Simulation summary

With PBEsol+DMFT, we obtain for AuPt₆Fe (I4/mmm, no. 139) a maximum dynamically screened moment of a d shell in the paramagnetic state of 3.000 Bohr magnetons and a maximum instantaneous local moment of a d shell of 3.126 Bohr magnetons.
With PBEsol+DMFT, we obtain for FeMnSe₂ (P-4m2, no. 115) a maximum dynamically screened moment of a d shell in the paramagnetic state of 2.304 Bohr magnetons and a maximum instantaneous local moment of a d shell of 2.885 Bohr magnetons.